Computed values

Task: estimate the HSE06 ΔSCF on r2SCAN+rVV10 geometries result for a C atom (in C2H5S; bonded to 2 H, C and S) of the adsorbed product of the step OH* + EtSH → SEt* + H2O on hydroxylated α-cristobalite SiO2(101) (single silanols, 4.9 OH/nm²) (coverage 0.61 per nm²) (remark: its lab check passed, but had no case like this; the product may have lower forms).
Answer: core-level C 1s binding energy (from the vacuum level of the adsorbate-free surface, calibrated to one measured line) 291.30 eV